Compound  Theory  Remark  Reaction energy (each species adsorbed separately) [eV]
reaction Mo(CH3C(CH2)(CH3)N)((CH3)3CN)(N(CH3)2)2* → Mo((CH3)3CN)(N(CH3)2)2* + CH3C(CH2)(CH3)N* on Mo(111)  optB88-vdW//rev-vdW-DF2  this method puts whole depositions too far uphill  -1.58